WS2/GaSe van der Waals heterostructure
functional: r2SCAN+rVV10 with HSE06 band edges
band offset CBM(top layer) − CBM(bottom layer): -0.435 eV

film of Pt(001) on ZrO2(111) (baddeleyite type)
functional: r2SCAN+rVV10 with HSE06 band edges
electron barrier height: 2.07 eV

TiN/CdTe(110)
functional: r²SCAN
interface energy: 1.54 J m⁻²

Zr5Si3/Si(110), with La segregated at the interface
functional: r2SCAN with HSE06 band edges
remark: this method failed its lab check
electron barrier height: 0.37 eV
hole barrier height: 0.75 eV

SnSe2/HfSeS van der Waals heterostructure
functional: HSE06 with r2SCAN's spin-orbit shift
calculated Eg(bottom layer): 1.411 eV
calculated Eg(top layer): 1.452 eV

CoSi(110)/Dy2O3(110) stack
functional: r2SCAN+rVV10
remark: this method failed a lab check: work of separation
ideal work of separation: 1.43 J m⁻²

TaNi3/BP(110)
functional: r²SCAN
interface energy: 1.90 J m⁻²

a-Sc0.8Nb0.2O1.7/GaN
functional: dielectric-dependent PBE0
remark: a learned potential made the glass
calculated band-gap energy of the gate insulator: 5.572 eV